DFT results

Task: estimate the DD-PBE0 on HSE06 geometries result for the $\mathrm{Zn_{Si}}$ defect in diamond cubic Si (space group Fd-3m, no. 227) (charge 0, spin 1, about C3v symmetry, nucleus: Zn with 4 Si at 2.34 to 2.45 Å, part of the defect and with the most spin) (remark: the ground state is unsure; sensitive to the k-mesh; the isotropic part lacks core polarization).
Answer: isotropic part of the zinc-67 hyperfine coupling -12.6 MHz and axial hyperfine parameter b(⁶⁷Zn) (where A∥ = a + 2b) -4.42 MHz

Task: estimate the ωB97X-D3(BJ) result for the activated complex in the gas-phase reaction between SiCl$_{3}$(CH$_{2}$CH$_{2}$CH$_{3}$) and Si(NH$_{2}$)$_{3}$ yielding SiCl$_{2}$(CH$_{2}$CH$_{2}$CH$_{3}$) and SiCl(NH$_{2}$)$_{3}$ (doublet path; second reactant: a molecular model of a K centre, which is a threefold Si with an unpaired electron; surface modeled: silicon nitride).
Answer: d(Si–Cl) of the breaking bond 2.31 angstrom, order of the breaking silicon-chlorine bond from Mayer analysis 0.68, incipient Si–Cl bond distance 2.56 angstrom and BO_Mayer(Si–Cl) of the forming bond 0.41